Crystal; System; Method; Remark; (+2/0) charge transition level above the VBM of β-Ga2O3 [eV]; Transition level below conduction band of β-Ga2O3 (+2/0) [eV]; Et − Ev (+2/0), a-Al2O3 [eV]; Ec − E(+2/0), amorphous Al2O3 [eV]
O vacancy defect near the interface of an amorphous Al2O3 film with a β-Ga2O3(-201) substrate; d = 0.7 Å from interface 2 into a-Al2O3, first shell 2 Al / 2 Ga; HSE; "one site in one model; a lower structure may be missing; this method missed its lab check"; 3.77; 0.42; 3.06; 2.38